First-principles data

[DFT-LDA] YScAl4N6 (yttrium scandium aluminum nitride) (Cm, No. 8), C_N center (next to 2 Al), 16.7% C: net spin moment of the cell = 0.978 μB, largest spin moment on one atom = 0.394 μB
[GGA-PBE] Al7P2As5 (R3m, No. 160), Hg_Al center (site 7 of 7), 1 in 28 (remark: doubtful: the moment doesn't fit the electron count, so bands are partly filled on this k-mesh): net spin moment of the cell = 0.556 μB, largest spin moment on one atom = 0.068 μB
[PBE+D3(BJ)] AlCl3 (C2/m), Zn substituting for Al, under -1.5% of biaxial strain in the (001) plane, 25% Zn: net spin moment of the cell = 0.999 μB, largest spin moment on one atom = 0.069 μB
[rVV10] PbCdPF (P4/nmm, No. 129), neutral Pb_P center, 32-atom cell (remark: doubtful): net spin moment of the cell = 0.184 μB, largest spin moment on one atom = 0.031 μB
[GGA-PBEsol] BaSrTi2O6 (Pmm2), Fe substituting for Ti (site 1 of 2), 1 in 8 (remark: doubtful: the cell isn't fully relaxed): net spin moment of the cell = 2.222 μB, largest spin moment on one atom = 1.837 μB
[GGA-PBEsol] wurtzite cadmium(II) telluride (P6_3mc, No. 186), Mn_Cd center, under +1.6% of biaxial strain in the (0001) plane, 12.5% Mn: net spin moment of the cell = 5 μB, largest spin moment on one atom = 4.196 μB
[r²SCAN] Al2BAs3 (P3m1, No. 156), Ge_B center (site 2 of 2), 1 in 6 (remark: doubtful): net spin moment of the cell = 0.368 μB, largest spin moment on one atom = 0.043 μB
[PBEsol+U] HfTi2GeO8 (Pmmm, No. 47), neutral V_Ti center (site 2 of 2), 36-atom cell (remark: doubtful: the moment doesn't fit the electron count, so bands are partly filled on this k-mesh): net spin moment of the cell = 3.78 μB, largest spin moment on one atom = 0.332 μB
[PBE+D3(BJ)] WCrS2Se2 (P3m1, No. 156), As_S center (next to 3 Cr), under -2% of biaxial strain in the (0001) plane, 1 in 8 (remark: doubtful): net spin moment of the cell = 0.112 μB, largest spin moment on one atom = 0.080 μB
[PBEsol+D3(BJ)+U] ordered Mg0.75Zn0.25O (Pm-3m, No. 221), Cu_Zn center, 1 in 4 (remark: doubtful): net spin moment of the cell = 1 μB, largest spin moment on one atom = 0.507 μB
[r2SCAN+rVV10] ordered Zr0.5Ti0.5O2 (C2/m, No. 12), Nb_Ti center, 1 in 6: net spin moment of the cell = 1 μB, largest spin moment on one atom = 0.241 μB
[r²SCAN] TiPtSi (Pnma), As substituting for Si, 25% As (remark: doubtful: the moment doesn't fit the electron count, so bands are partly filled on this k-mesh): net spin moment of the cell = 0.649 μB, largest spin moment on one atom = 0.229 μB
[PBE+D3(BJ)] Al2PAs (R3m), neutral Al vacancy (next to 1 As and 3 P), 28-atom cell (remark: doubtful: the moment doesn't fit the electron count, so bands are partly filled on this k-mesh): net spin moment of the cell = 2.861 μB, largest spin moment on one atom = 0.276 μB
[GGA-PBEsol] low kalsilite (KAlSiO4), N_O center (2-fold site), 12.5% N: net spin moment of the cell = 1 μB, largest spin moment on one atom = 0.501 μB
[r²SCAN] Si2GeN4 (P2_1/m, No. 11), S_N center (site 4 of 4), 1 in 16: net spin moment of the cell = 1 μB, largest spin moment on one atom = 0.324 μB
[PBE+D4] LiCH3S3 (Pna2_1, No. 33), neutral V_H center (site 3 of 3), 64-atom cell: net spin moment of the cell = 1.005 μB, largest spin moment on one atom = 0.249 μB
[revPBE] ordered Mg0.5Zn0.5O (P4/mmm, No. 123), Cu_Zn center, under -1.5% of biaxial strain in the (001) plane, 1 in 8: net spin moment of the cell = 1 μB, largest spin moment on one atom = 0.546 μB
[PBE+D3] ordered In0.5Al0.5P (P3m1, No. 156), Si_Al center, 1 in 9 (remark: doubtful): net spin moment of the cell = 0.007 μB, largest spin moment on one atom = 0.000 μB
[GGA-PBEsol] ScTaO4 (Cmmm), neutral Sc vacancy, 24-atom cell (remark: doubtful: the moment doesn't fit the electron count, so bands are partly filled on this k-mesh): net spin moment of the cell = 2.86 μB, largest spin moment on one atom = 0.571 μB
[GGA-PBE] Sb2SeTe2, Br_Se center in a sheet, under +0.75% of biaxial strain in its plane, 25% Br (remark: doubtful: the moment doesn't fit the electron count, so bands are partly filled on this k-mesh): net spin moment of the cell = 0.644 μB, largest spin moment on one atom = 0.101 μB
[GGA-PBEsol] Li5TaO5 (lithium tantalum oxide) (C2/m, No. 12), Hf_Ta center, 1 in 6: net spin moment of the cell = 0.999 μB, largest spin moment on one atom = 0.136 μB
[GGA-PBEsol] hafnium(IV) oxide (HfO2) (P4_2/nmc, No. 137), neutral V_Hf center, 24-atom cell: net spin moment of the cell = 4 μB, largest spin moment on one atom = 0.603 μB
[r2SCAN+D3(BJ)-ATM] θ-aluminum(III) oxide, neutral V_Al center (6-fold site), 30-atom cell: net spin moment of the cell = 3 μB, largest spin moment on one atom = 0.605 μB
[GGA-PBE] ordered LuTa0.5Nb0.5O4 (P2, No. 3), neutral Nb_Lu center (site 2 of 2), 24-atom cell: net spin moment of the cell = 1.999 μB, largest spin moment on one atom = 1.131 μB